amorphous InGaZnO4 (cooled at 3 K/ps), Ga atom (bonded to 4 O; 2.46 Å from the defect) at interstitial H (charge -1; as H on metal; nearest metals Zn at 1.5 Å, Ga at 2.5 Å, Ga at 2.7 Å, In at 2.9 Å and Ga at 3.0 Å)
functional: LAK on r2SCAN geometries
remark: such values missed their lab check; a learned potential made the glass; usually not the lowest form at this charge; includes a lasting rearrangement of the glass; the sign means little, as η is near 1
C_Q(⁷¹Ga): 29.6 MHz